DFT (r2SCAN) predicts that Cu substituting for Ir (site 1 of 2) in NbWIr3Co3 [Amm2] (1 in 12) has a unit-cell parameter a of 4.296 angstrom, a b-axis length of 5.406 angstrom, a cell parameter along the c axis of 9.199 angstrom, an average distance from the impurity site to the 12 nearest atoms of 2.658 angstrom and a relative change in mean atomic volume of -0.655 %. DFT-PBEsol gives a neutral Ni vacancy defect (VNi) (next to 6 Fe, 2 Mn, 3 Ni and 1 Pd) in Mn2Fe4PdNi5 [#10] (24-atom cell) a density of states within about 0.4 eV of the Fermi energy of 1.173 states/eV per atom, a DOS spin polarization near E_F of -1.26 %, a net μ_spin per cell of 36.71 μB and a maximum local spin moment of 2.827 μB. DFT (LDA) predicts that substitutional O on the F site (OF) in Rb2CaZnF6 [#225] (1 in 24) has a computed widest gap in the density of states around E_F of 4.689 eV and a computed E_LUMO − E_HOMO of 0.000 eV. DFT-PBEsol predicts that a neutral Fe-on-La antisite (FeLa) in La2FeSnO6 [#148] (40-atom cell, from the pure elements) (remark: not the ground state) has a formation enthalpy of 6.08 eV. optB88-vdW gives Cd substituting for Zn (site 2 of 3) in BaZn5 [Cmcm] (1 in 20) a density of states within about 0.4 eV of the Fermi energy of 0.404 states/eV per atom. DFT-PBEsol gives a (010) slab of Ca2LaTaO6 [#12] (8.8 Å film) (remark: doubtful: the cells may differ in a second way, such as a distortion that only some of them made, so their differences needn't come from the stated change) an IP of 6.05 eV. HSE12s+SOC predicts that a two-dimensional crystal of Sb2AsSe2 [#12] (1 layer) has a computed energy gap of 1.07 eV. DFT-PBEsol predicts that a (100) slab of CaCu2O3 [#59] (6.1 Å film) has a computed energy gap of 0.00 eV. r2SCAN+rVV10 predicts that substitutional Si on the Al site (SiAl) in In2CrAlO6 [#146] (1 in 4) (remark: doubtful: the moment doesn't fit the electron count, so bands are partly filled on this k-mesh) has a net μ_spin per cell of 12.48 μB and a maximum local spin moment of 2.671 μB. vdW-DF-cx gives La2Ni2GeSi [#99] a density of states within about 0.4 eV of the Fermi energy of 0.844 states/eV per atom. DFT (r2SCAN) gives a sheet of NbMo4SSe9 [Cm] (1 layer) (remark: doubtful) a vacuum work function of 5.61 eV. rVV10 predicts that substitutional As on the S site (AsS) in 1T-niobium disulphide (1 in 18) has a ΔE_sub of 1.62 eV. r2SCAN+D3(BJ) predicts that substitutional Ba on the Ta site (BaTa) (site 2 of 2) in 6R-tantalum diselenide (1 in 8) has a unit-cell parameter a of 3.605 angstrom, a cell parameter along the c axis of 37.70 angstrom, an average distance from the impurity site to the 6 nearest atoms of 2.919 angstrom and a relative change in mean atomic volume of 7.723 %. DFT (r2SCAN) predicts that the (010) surface of CoNiSi2 [Pmc21] (11.5 Å film) has an average nearest-neighbor distance of 2.235 angstrom, a film thickness (nucleus to nucleus) of 10.57 angstrom and a min. internuclear distance of 2.190 angstrom. DFT-PBEsol predicts that substitutional Fe on the Co site (FeCo) (site 1 of 3) in Co2Pt3Ni [#123] (6.25% Fe) has a density of states within about 0.4 eV of the Fermi energy of 1.211 states/eV per atom, a DOS spin polarization near E_F of -42.40 %, a net μ_spin per cell of 46.03 μB and a maximum local spin moment of 2.998 μB. DFT (r2SCAN) gives Ta2WAl [P4/mmm] a density of states within about 0.4 eV of the Fermi energy of 0.519 states/eV per atom.